Simulation summary

B2GP-PLYP-D3(BJ)//ωB97X-D3(BJ) predicts that the TeO(OH)⁺ + O + 2e⁻ channel in electron ionization of gaseous TeO2(OH) (remark: not checked against measurements) has a 0 K thermochemical limit for the reaction of 11.00 eV.
r2SCAN-D4//ωB97X-D3(BJ) predicts that the gas-phase dissociative ionization e⁻ + GaMe2(NH3) → GaMe(NH3) + CH3⁺ + 2 e⁻ (remark: not checked against measurements) has a 0 K thermochemical limit for the reaction of 11.82 eV.
B2GP-PLYP-D3(BJ)//ωB97X-D3(BJ) gives the dipolar dissociation (DD) channel e⁻ + WO2F → F⁻ + [WO2]⁺ + e⁻ (gas phase) (remark: not checked against measurements) a 0 K thermochemical limit for the reaction of 11.46 eV.
ωB97M-V//ωB97X-D3(BJ) predicts that the gas-phase dissociative ionization e⁻ + ZnH(OSiMe3) → ZnH + OSiMe3⁺ (rearranged) + 2 e⁻ (remark: not checked against measurements) has a 0 K thermochemical limit for the reaction of 10.52 eV.
ωB97M-V//ωB97X-D3(BJ) gives the gas-phase dissociative electron attachment e⁻ + RuCpMe(CO)2 → RuCp(CO)2 + CH3⁻ (remark: not checked against measurements) a 0 K thermochemical limit for the reaction of 2.28 eV.
PBE0-D3(BJ)//ωB97X-D3(BJ) gives neutral loss of OH on electron ionization of gaseous GeCl2(OH)2 (products: GeCl2(OH)⁺ + OH + 2 e⁻) (remark: not checked against measurements) a 0 K thermochemical limit for the reaction of 12.36 eV.
CCSD(T)//ωB97X-D3(BJ) gives the gas-phase dissociative ionization e⁻ + Rh(NH2) → Rh + NH2⁺ + 2 e⁻ (remark: not checked against measurements; a ground state's spin is unsure; an atom's spin-orbit lowering may be too small) a 0 K thermochemical limit for the reaction of 13.67 eV.
B2GP-PLYP-D3(BJ)//ωB97X-D3(BJ) predicts that the gas-phase dissociative electron attachment e⁻ + BCl2(NH2) → BCl2 + NH2⁻ (remark: not checked against measurements) has a 0 K thermochemical limit for the reaction of 5.08 eV.